Simulation summary

| Crystal | Space group | System | Method | Remark | Result |
|---|---|---|---|---|---|
| Ti5Ga | Cmmm | on the lattice of Ti5Sn | PBEsol | - | density of states within about 0.2 eV of the Fermi level 1.384 states/eV per atom; shear modulus (Hill average) 35.86 GPa; Young's modulus (Hill average) 95.05 GPa; Poisson's ratio (Hill average) 0.325; longitudinal speed of sound in a polycrystal 5.283 km/s; transverse speed of sound in a polycrystal 2.688 km/s |
| tetragonal TaMoN | P4/nmm | ε_[001] = -2%, uniaxial | r2SCAN | - | density of states within about 0.2 eV of the Fermi level 0.272 states/eV per atom; energy relative to the unstrained cell 7.446 meV/atom; uniaxial stress, positive in tension -9.730 GPa |
| tetragonal ordered EuS₀.₅Te₀.₅ | P4/mmm | ε_[100] = +1%, uniaxial | PBEsol | doubtful: the average over energy may be far from the value at the Fermi level itself, and can even change the other way | density of states within about 0.2 eV of the Fermi level 2.123 states/eV per atom |
| Mn2V2Cr3Ru | Pmmm | - | PBEsol+SOC | doubtful | density of states within about 0.2 eV of the Fermi level 0.824 states/eV per atom; largest spin moment on one atom 2.266 μB; largest orbital moment on one atom, in size 0.024 μB |